Crystal  Symmetry  System  Theory  Result
AuCuSi  F-43m  -  DFT (r2SCAN)  lattice parameter a 5.746 angstrom
Cu3Au-type Pt3Sn  -  substitutional W impurity at the Sn site (W_Sn), 1/8 substitution  optB88-vdW  N(E) within ~0.4 eV of EF 0.480 states/eV per atom